Simulation summary

hybrid DFT (HSE06) run on TlLi₂ICl₂ (I4̄2m, #121) finished: effective mass of electrons = 0.56 mₑ
DFT-LDA run on AlCuCoRu (P4mm, #99), [001]–[110] shear strain: +3% finished: magnetic moment = 0.4 μ_B/atom
DFT (PBEsol) run on Pt3AgCu4In4 (P3m1) finished: theoretical band-gap energy = 0.0 eV
PBEsol+SOC run on PbReF6 (R-3) finished: magnetic moment = 0.4 μ_B/atom
PET-OMat-S (machine-learned potential) run on Fe2Co2Al3Si (P4mm) finished: volume = 11 Å³ per atom
r²SCAN+rVV10 run on Ga₂Se₂S (R3m, #160) (remark: doubtful: the cells may differ in a second way, such as a distortion that only some of them made, so their differences needn't come from the stated change) finished: formation energy = -0.7 eV/atom
PBE+U run on Eu2AgGa7 (P-4m2) finished: largest local magnetic moment (spin contribution) = 6.730 μB
DFT (r2SCAN) run on Mg3Y3PtCu2 (P-62m), at 4 GPa finished: density of states within about 0.2 eV of the Fermi energy = 0.934 states/eV per atom